Simulation summary

RPBE//rev-vdW-DF2 run on HCOOH* → HCO* + OH* on the Mo(321) surface with 2.4 (Cp) nm⁻² preadsorbed, simulation cell of 1.67 nm² in the surface plane (remark: the layer has a lower arrangement that the search missed) finished: activation energy (E_a) relative to the adsorbed reactant state = 0.02 eV